Within r²SCAN, Pca21 HfO₂ with S replacing 1.56% of the anions (stress-free, Hf32O63S cell, single domain, axis 1 the long one and 3 along the polarization as counted from fluorite) (remark: not checked against measurements) is found to have a C11 of 382 GPa, a C22 of 402 GPa, a C33 of 391 GPa, a C23 of 130 GPa, a C13 of 107 GPa and a C12 of 148 GPa. Within DFT-LDA, wurtzite AlN with Mg on 25% of the cation sites and Hf on 25% of the cation sites, with the dopants filling adjacent basal planes in turn (stress-free, Al24Mg12Hf12N48 cell, single domain) (remark: not checked against measurements) is found to have a C11 of 274 GPa, a C12 of 116 GPa, a C13 of 124 GPa, a C33 of 232 GPa and a C44 of 64 GPa. Within r²SCAN, polar orthorhombic (Pca21) HfO2 with Lu on 6.25% of the cation sites and compensating vacancies on 1.56% of the O sites ((111) film at +2% biaxial strain, one quasi-random Hf30Lu2O63 cell, single domain, axis 1 the long one and 3 along the polarization as counted from fluorite) (remark: not checked against measurements) is found to have a C11 of 268 GPa, a C22 of 375 GPa, a C33 of 378 GPa, a C23 of 110 GPa, a C13 of 66 GPa and a C12 of 95 GPa. Within HSE, polar orthorhombic (Pca21) HfO2 with Y on 12.5% of the cation sites and Mo on 6.25% of the cation sites (stress-free, one quasi-random Hf26Y4Mo2O64 cell, single domain, axis 1 the long one and 3 along the polarization as counted from fluorite) (remark: not checked against measurements) is found to have a C11 of 271 GPa, a C22 of 364 GPa, a C33 of 368 GPa, a C23 of 115 GPa, a C13 of 73 GPa and a C12 of 103 GPa. Within DFT-LDA, polar orthorhombic (Pca21) ZrO2 with Ba on 3.12% of the cation sites and Mo on 3.12% of the cation sites (stress-free, one quasi-random Zr30BaMoO64 cell, single domain, axis 1 the long one and 3 along the polarization as counted from fluorite) (remark: not checked against measurements) is found to have a C11 of 349 GPa, a C22 of 366 GPa, a C33 of 330 GPa, a C23 of 131 GPa, a C13 of 109 GPa and a C12 of 148 GPa. Within GGA-PBEsol, HfO₂:Tb (Pca2₁, 6.25% cation-site substitution, 1.56% of O sites vacant for charge balance) (stress-free, one quasi-random Hf30Tb2O63 cell, single domain, axis 1 the long one and 3 along the polarization as counted from fluorite) (remark: not checked against measurements) is found to have a C11 of 369 GPa, a C22 of 378 GPa, a C33 of 373 GPa, a C23 of 127 GPa, a C13 of 117 GPa and a C12 of 148 GPa. the wurtzite polymorph of Zn₀.₆₇Mg₀.₃₃O with S substituting for 8.33 of every 100 anions (stress-free, one quasi-random Zn32Mg16O44S4 cell, single domain) was studied in r2SCAN+rVV10 (remark: not checked against measurements), where its C11 equals 196 GPa, its C12 equals 114 GPa, its C13 equals 101 GPa, its C33 equals 193 GPa and its C44 equals 41 GPa.